- (0001) surface of β-Si$_{3}$N$_{4}$ bearing 6.0 NH$_{2}$ and 6.0 NH per square nanometer, band of the Si-N stretch of NH2 bonded to Si (mixed with the antisymmetric Si-N stretch of NH bonded to two Si; 3 modes per cell) at the reacting site after the step N-H* + N-Hf(NH2)3* → (N)2Hf(NH2)2* + NH3 (earlier: HfCl4 binds at N-H and loses Cl as HCl, then NH3 replaces the grafted group's Cl with NH2, releasing HCl (three times)), cell area 1.5 nm²: PBEsol (remark: such values missed their lab check in r2SCAN+rVV10; the product may have lower forms; less sure, as it couples to atoms that were held) harmonic wavenumber (intensity-weighted mean) 839 cm-1
- α-cristobalite SiO2(101) with 4.9 single silanols per nm², band of the bend of OH bonded to Si (the higher in wavenumber of 2 such; one mode per cell) at the reacting site after the step O-HfBr3* + NH3 → O-HfBr2(NH2)* + HBr (earlier: HfBr4 binds at O-H and loses Br as HBr), 1.6 nm² cell: r²SCAN+rVV10 (remark: such values missed their lab check in r2SCAN+rVV10; the product may have lower forms) harmonic wavenumber 1141 cm-1, harmonic wavenumber with D in place of H 840 cm-1
- amorphous InGaZnO4 with 6.9 OH per nm², band of the Ga-O stretch of OH bonded to Ga (one mode per cell) at the reacting site after the step O-MoO2Cl* + H2O → O-MoO2(OH)* + HCl (earlier: MoO2Cl2 binds at O-H and loses Cl as HCl), 1.2 nm² cell: rev-vdW-DF2 (remark: such values missed their lab check in r2SCAN+rVV10; one small patch, and a learned potential made the glass; the product may have lower forms) harmonic wavenumber 519 cm-1
- Si(100)-(2×1), with one H on each dimer atom, band of the Si-H stretch of SiH bonded to three Si (the higher in wavenumber of 2 such; 2 modes per cell) at the reacting site after the step Si-H* + Mo(NtBu)2(NMe2)2 → Si-Mo(NtBu)2(NMe2)* + HNMe2, 1.2 nm² cell: rev-vdW-DF2 (remark: the product may have lower forms) harmonic wavenumber (intensity-weighted mean) 2111 cm-1